With DFT-HSE06, we obtain for AlGaZr8 (P4/m, No. 83) a theoretical band-gap energy of 0.00 eV.
With PET-OMat-S (machine-learned potential), we obtain for GaPt2Sc (P63/mmc, No. 194) a bulk modulus of 145 GPa.
Calculations on GeSiC (Cm) with r2SCAN+SOC yield a formation enthalpy of 0.37 eV/atom.
With DFT-HSE06, we obtain for Ge2IrLaMg (I-4m2, No. 119) a theoretical band-gap energy of 0.00 eV.